Calculated properties

r2SCAN meta-GGA predicts that Na₃TlY₂O₆ (C2/m) has a distance to the next valence band of 0.03 eV.